Simulation summary

Q: What does HSE06 give for interstitial Ti in Al7BN8 [Cm] (an ordered alloy, with the pure elements as reservoirs) (remark: a lower state may be missing; the guest may have taken a host atom's site; a hybrid suits this metal reservoir poorly; not checked against measurements)?
A: The formation energy with Fermi level in mid gap is 1.09 eV, the most stable charge with Fermi level in mid gap is 2 e, the formation energy with Fermi level at valence band top (charge +2) is -3.96 eV and the formation energy with Fermi level at valence band top (charge +1) is -1.05 eV.

Q: What does PBEsol at r²SCAN's lattice give for the O-Ti pair (O(i)–Ti(In)) in bixbyite indium oxide [Ia-3] (defect charge -1, C1 point symmetry)?
A: The bond length O-Ti (at the defect) is 1.794 Å.

Task: estimate the r²SCAN+rVV10//rev-vdW-DF2 result for the dissociation step *Co(PF3)3 → *Co(PF3)2 + *PF3 on the (110) facet of CoSi2 terminated by both Co and Si (remark: the same calculation in rev-vdW-DF2 missed its lab check).
Answer: activation barrier from the adsorbed reactant 1.01 eV

Q: What does r2SCAN give for an In atom (bonded to 5 O; 2.62 Å from the defect) at interstitial H (charge +1; as a hydroxyl; nearest metals Zn at 2.4 Å, In at 2.6 Å, In at 2.7 Å, In at 2.8 Å and In at 3.4 Å) in amorphous mixed oxide of indium, gallium and zinc in the atomic proportions 3:1:1 (remark: not checked against measurements; a learned potential made the glass; without the cell's charged background, about 0.2 eV higher per unit of positive charge; with the core hole its sign may differ)?
A: The initial-state In 1s binding-energy shift (relative to its element's mean in the defect-free film) is 0.22 eV and the initial-state In 1s binding-energy shift (relative to the same atom without the defect) is 0.25 eV.

Task: estimate the HISS result for a Zn vacancy with added H near the interface of amorphous Al2O3 on ZnO(11-20) (within ZnO, 2.3 Å from interface no. 1) (remark: one site in one model; not checked against measurements).
Answer: binding energy (positive if bound) relative to a free H atom (charge +1 before and after) 4.83 eV, binding energy (positive if bound) relative to a free H atom (charge 0 before and after) 5.42 eV, binding energy (positive if bound) relative to a free H atom (charge -1 before and after) 5.44 eV, binding energy (positive if bound) relative to a free H atom (Fermi level at mid-gap of ZnO) 5.41 eV and binding energy (positive if bound) relative to a free H atom (Fermi level at the CBM of ZnO) 3.71 eV

Q: What does HSE06 give for a Si atom (bonded to 1 H at 1.48 Å and 3 Si at 2.31 to 2.33 Å; bonded to the added H; 2.1 Å into the Si from the interface) at a Si vacancy with added 3 H (charge +1; 3.3 Å into the Si from the interface) in a stack of SiO2 on Si(001) (model 3) (remark: one small model of the interface)?
A: The intrinsic-atomic-orbital (IAO) charge of Si (ground state) is -0.01 e.

Task: estimate the HISS result for interstitial hydrogen near the interfaces of SiO2 with the two polar faces of 4H-SiC (model 3) (5.0 Å into the amorphous SiO2 from interface 1, the Si face, (0001), of 4H-SiC against SiO2, bonded to 1 O at charge +1, bonded to 1 Si at charge -1, Fermi level at the VBM of 4H-SiC, against H2 molecules) (remark: one site in one model; not checked against measurements).
Answer: formation energy (charge +1) -0.65 eV, formation energy (charge 0) 2.28 eV and formation energy (charge -1) 4.18 eV

Task: estimate the r²SCAN on HSE06 geometries result for the Nb-C pair (Nb(Zr)–C(O)) in monoclinic zirconia (charge 0, spin 1/2, on the O site with 4 Zr at a mean 2.21 Å, about C1 symmetry, nucleus: Zr with 6 O at 2.04 to 2.32 Å and 1 C at 2.27 Å, 2.27 Å from the atom with the most spin) (remark: hardly checked against measurements for such a metal; this charge is never the stable one; the isotropic part is numerically unsure by about 3 MHz; the isotropic part lacks core polarization; in a test radical the isotropic part was over 25% off the all-electron value).
Answer: isotropic ⁹¹Zr hyperfine coupling a -20.0 MHz

Q: What does r²SCAN+rVV10 give for Rh on Ge's site in Ge4Se3S [P-1] (an ordered alloy, on the 2i site with 1 S + 2 Se neighbours at a mean 2.53 Å)?
A: The distance from the Rh atom to its nearest neighbour, Ge (charge -3) is 2.36 Å and the displacement of the Rh atom from the lattice site (charge -3) is 0.96 Å.

Task: estimate the HSE06 ΔSCF on r²SCAN+rVV10 geometries result for a Ga atom (in C4H10GaO3; bonded to 2 C, and to 2 O of the surface) of the adsorbed product of the step O-GaEt2* + O3 → O-GaEt(CH2CH2-OOOH)* (earlier: GaEt3 binds at O-H and loses Et as C2H6) on OH-terminated β-Ga2O3(010) with 5.8 terminal and 5.8 bridging hydroxyls per nm² (areal coverage of 0.73 per square nanometer) (remark: its lab check passed, but had no case like this; the product may have lower forms).
Answer: core-level Ga 2p3/2 binding-energy shift (relative to the substrate's own line) -0.54 eV

Q: What does PBE0-D3(BJ)/SMD//B3LYP-D4 give for the aqueous cleavage of the Si-H bond of SiH2(SiH3)-H (a cluster model of silicon) by water (helped by H3PO4) (3 further explicit waters, etchant at 1 mol/L, direct path with no adduct) (remark: this method missed its lab check)?
A: The Gibbs energy of the reactant complex relative to the separated reactants (25 °C) is 31.3 kJ/mol, the Gibbs energy of the transition state relative to the separated reactants (Si-O forms, Si-H breaks and 3 H transfers, 25 °C) is 126.3 kJ/mol and the Gibbs energy of the product complex relative to the separated reactants (25 °C) is -22.9 kJ/mol.

Task: estimate the DD-r²SCAN result for a substitutional N impurity at the O site (N(O)) in θ-alumina [C2/m] (3-coordinate O site, mean O–Al bond length 1.83 Å, spin-only moments 0 μB (charge +3) and 1 μB (charge +2)) (remark: it has rearranged away from the named sites; the same atoms are lower as another defect; a lower electronic state was found; the carrier changes its orbital on the way; one vibration describes it poorly; such barriers missed their lab check, and real ones can be far lower).
Answer: classical capture barrier from the configuration-coordinate curves (hole capture at charge +2) 0.32 eV

Task: estimate the rev-vdW-DF2 result for AlH2Cp adsorbed on Al/Cu-terminated η2-CuAl(001) (axes b < c < a).
Answer: zero-point energy change on adsorption 0.05 eV, net Bader charge on the adsorbate -0.64 e, work function change on adsorption (one adsorbate per 1.23 nm²) -0.07 eV and highest harmonic wavenumber of the adsorbate 3134 cm-1

Task: estimate the r²SCAN+rVV10 result for P_Ni at the CSL interface between NiAl(110) and bilayer graphene (most stable solute position, coverage one atom per 1.04 nm², 9:20 matching of surface cells, rotation 30°, graphene strain 0.8% and -1.2%) (remark: an idealized interface, with no sites tried inside the graphene).
Answer: shortest P-Ni distance from the solute 2.34 Å, shortest P-Al distance from the solute 2.40 Å, shortest P-C distance from the solute 3.20 Å, Bader charge of the P solute -1.66 e and Voronoi volume of the P solute 17.9 Å³

Task: estimate the optB88-vdW//rev-vdW-DF2 result for the dissociation of adsorbed Si3H8 into adsorbed SiH3SiHSiH3 and H on the Si-terminated C54-TiSi2(111) surface precovered with 10.3 CH3/nm² (cell cross-section 1.36 nm^2) (remark: the same calculation in rev-vdW-DF2 missed its lab check on clean surfaces' barriers; the layer has a lower arrangement that the search missed; the surface itself rearranges; the layer rearranges into a lower form than its reference; may include a further rebuilding of the surface; the barrier may be too low, as DFT didn't follow the whole path).
Answer: energy of the transition state relative to the gas-phase reactant 1.16 eV

Task: estimate the DD-PBE0 result for a substitutional nitrogen impurity (N_O) in an amorphous oxide of Ga and Zn in the atomic ratio 1:1 (remark: a learned potential made the glass; not checked against measurements, and a related check on crystals missed; a single hole may be bound too weakly).
Answer: standard deviation over sites of the effective correlation energy U 0.40 eV

Task: estimate the ωB97M-V//ωB97X-D3(BJ) result for the gas-phase abstraction W((CH3)3CN)2(N(CH3)2)2 + OH → W(CH3C(CH2)(CH3)N)((CH3)3CN)(N(CH3)2)2 + H2O.
Answer: Eckart tunneling factor at the highest transition state (100 °C) 1, Eckart tunneling factor at the highest transition state (200 °C) 1, Eckart tunneling factor at the highest transition state (300 °C) 1 and Eckart tunneling factor at the highest transition state (400 °C) 1

Q: What does rev-vdW-DF2 give for Co on Mo's site beside O on S's site in free-standing monolayer 2H-MoS2 (remark: a lower bound, as the guest's own compounds aren't counted; not checked against measurements)?
A: The formation energy when neutral (Mo-rich, with Co from hcp Co and O from O2 gas) is 0.99 eV and the formation energy when neutral (S-rich, with Co from hcp Co and O from O2 gas) is -0.35 eV.

Task: estimate the RPBE result for Pb at the Cu(111)/β-Si3N4(0001) coincidence interface (Γ = 1/0.50 atoms/nm², 9:1 interface supercell, twisted by 0°, Si3N4 lattice strained -0.3% and -0.3%) (remark: the same calculation in r2SCAN missed its lab check; an idealized interface, with no sites tried inside the Si3N4; the conductor would break within itself first; the fracture surfaces are metastable).
Answer: Rice-Wang change in the work of separation per solute atom (negative if embrittling) (solute on the Cu fracture surface) -1.39 eV

Task: estimate the r²SCAN+rVV10 result for the etch step *GeBr2 + HBr(g) → *GeBr2-Br + H (on 1 O) (HBr splitting its H-Br bond; once the site has reacted with 2 HBr) on clean rutile-type GeO2(110) (supercell cross-section 1.07 nm²) (remark: not checked against measurements; an adsorbed atom ends beneath the surface; other bonds change too; sensitive to the slab's thickness).
Answer: energy of the same dissociation (from the separated reactants to its lowest product found, which may be bonded otherwise than in the equation) -1.32 eV

Task: estimate the r²SCAN on r²SCAN+rVV10 geometries result for a surface Ga atom (bonded to 3 N, and to O of the adsorbate; level with the adsorbate-free surface's top heavy atom) beside intact adsorbed AlMe2(OiPr) on bare GaN(10-10) surface (areal coverage of 1.01 per square nanometer) (remark: at best metastable, as a reacted form is lower).
Answer: Bader charge of Ga (ground state) 1.67 e and Bader charge of Ga (with the core hole, counting its charge) 2.01 e

Task: estimate the r2SCAN result for an O atom (bonded to 3 In and 1 Zn; 2.42 Å from the defect) at an O vacancy (charge +2; the missing O was bonded to 1 In, 1 Ga and 2 Zn; nearest metals Ga at 2.3 Å, Zn at 2.3 Å, Zn at 2.5 Å, In at 2.6 Å and Zn at 3.1 Å) in amorphous mixed oxide of indium, gallium and zinc in the atomic proportions 3:2:1 (remark: not checked against measurements; a learned potential made the glass; without the cell's charged background, about 0.2 eV higher per unit of positive charge; with the core hole its sign may differ).
Answer: initial-state O 1s binding-energy shift (relative to its element's mean in the defect-free film) 0.04 eV and initial-state O 1s binding-energy shift (relative to the same atom without the defect) 0.17 eV

Task: estimate the r²SCAN+rVV10 result for Sr adatom on free-standing 1L 1H-MoSe2 with a V_Mo + 3V_Se defect complex of adjacent sites, cut from the upper face (at the preferred binding site).
Answer: height above the sheet's mid-plane 1.05 Å, Bader charge of Sr 1.45 e, Hirshfeld moment of Sr 0.00 μB, net spin moment 0.0 μB, shortest Sr-Se distance 3.13 Å and shortest Sr-Mo distance 3.55 Å

Task: estimate the HISS result for interstitial O near the a-Al2O3/a-SiO2 interface (z = 2.0 Å into a-Al2O3 (z = 0 at interface 1), nearest bonded atoms 3 Al at q = +2 and 4 Al at q = -2) (remark: one site in one model; shallow levels aren't counted; includes a wider rearrangement of the stack; the defect moves or rebonds away from this site).
Answer: stable charge with the Fermi level at the VBM of amorphous Al2O3 2 e and stable charge with the Fermi level at the CBM of amorphous Al2O3 -2 e

Task: estimate the r²SCAN+rVV10 result for Ti/ML-WS2 (single adatom) at 1.5% biaxial tension (remark: this method missed its lab check on metal adatoms).
Answer: adsorption energy from the free atom (negative if bound) -1.932 eV

Task: estimate the PBEsol on HSE06 geometries result for Cl on C's site next to vanadium (V, which isn't a vacancy) on Si's site in 4H-SiC [P63mc] (4H polytype, charge -1, spin 3/2, on the hexagonal site of C and the hexagonal site of Si, about Cs symmetry).
Answer: net spin on all the C atoms 0.29 electrons, net spin on all the Cl atoms 0.12 electrons, net spin on all the Si atoms 0.49 electrons and net spin on all the V atoms 2.10 electrons

Task: estimate the HISS result for a Si dangling bond (backed by two Si and one Ge, a model of the Pb1 centre) near the interface of SiO2 on Si0.5Ge0.5(001) strained to Si (1.0 Å into the Si0.5Ge0.5 from interface 1, total charge 0, reaction: Si-H → bare Si + H on a nearby anion) (remark: one path at one site in one model; the same calculation in HSE06 missed its lab check).
Answer: forward barrier 2.85 eV, reverse barrier 0.18 eV and reaction energy (final less initial state) 2.67 eV

Q: What does rev-vdW-DF2//r²SCAN+rVV10 give for the ligand transfer Cl* + Ga(CH3)3 → CH3* + GaCl(CH3)2, which hands CH3 to a top Hf atom (originally bonded to 4 O and 3 Cl) on chlorinated monoclinic HfO2(-111) surface at a Cl coverage of 9.2 nm⁻² (1.31 nm^2 surface supercell) (remark: not checked against measurements; includes the strain of a crowded layer)?
A: The adsorption energy before reaction (negative if bound) is -0.42 eV.

Task: estimate the RPBE//rev-vdW-DF2 result for the reaction Ru(C6H6)(chd)* → Ru(C6H6)* + chd* on Ru(10-15) precovered with 1.2 chd per nm² (1.69 nm² cell, chd: 1,3-cyclohexadiene) (remark: DFT didn't follow the whole path).
Answer: energy of the transition state relative to the gas-phase reactant 0.05 eV

Task: estimate the transition-state theory on HSE06-D3(BJ)//r²SCAN+rVV10 result for the reaction O-WF5* + glycol → O-WF4(OCH2CH2OH)* + HF (co-reactant's ligand exchange; following O-H* + WF6 → O-WF5* + HF; the grafted W is bonded to one O of the surface) on α-cristobalite SiO2(101) with 4.9 single silanols per nm² (1.63 nm² cell) (remark: r2SCAN+rVV10 missed its lab check on barriers).
Answer: log10 of the rate of crossing the barrier in s⁻¹ (from the gas at 1 Torr, per free site, 200 °C) -0.8, log10 of the rate of crossing the barrier in s⁻¹ (from the gas at 1 Torr, per free site, 300 °C) -1.1, log10 of the rate of crossing the barrier in s⁻¹ (from the gas at 1 Torr, per free site, 400 °C) -1.2, log10 of the rate constant of crossing the barrier in s⁻¹ (from the adsorbed state, 100 °C) -1.5, log10 of the rate constant of crossing the barrier in s⁻¹ (from the adsorbed state, 200 °C) 1.0 and log10 of the rate constant of crossing the barrier in s⁻¹ (from the adsorbed state, 300 °C) 2.6

Task: estimate the LAK on r²SCAN geometries result for an O atom (neighbours Zn at 1.92 Å (which has 3 O), Zn at 1.96 Å (4 O), Zn at 2.03 Å (3 O), In at 2.35 Å (5 O); 2.66 Å from the defect) at an O vacancy (charge 0; the missing O was bonded to 1 Ga and 3 Zn; nearest metals Zn at 1.4 Å, Ga at 1.6 Å, Zn at 2.4 Å, Zn at 2.6 Å and Zn at 3.3 Å) in amorphous mixed oxide of indium, gallium and zinc in the atomic proportions 1:3:6 (remark: such values missed their lab check; a learned potential made the glass; includes a lasting rearrangement of the glass).
Answer: quadrupole coupling C_Q of ¹⁷O -3.83 MHz and field-gradient asymmetry η 0.17

Task: estimate the r2SCAN result for an In atom (bonded to 5 O; 3.75 Å from the defect) at an O vacancy with one H 3.0 Å away (charge +1; as H on metal; the missing O was bonded to 2 In and 2 Ga; the metals nearest to the vacant site are In at 2.2 Å, Ga at 2.4 Å, Ga at 2.4 Å, In at 2.8 Å and Ga at 3.4 Å) in amorphous indium-gallium oxide (1:1 In:Ga) (remark: not checked against measurements; a learned potential made the glass; without the cell's charged background, about 0.2 eV higher per unit of positive charge; with the core hole its sign may differ).
Answer: initial-state In 1s binding-energy shift (relative to its element's mean in the defect-free film) -0.07 eV and initial-state In 1s binding-energy shift (relative to the same atom without the defect) -0.26 eV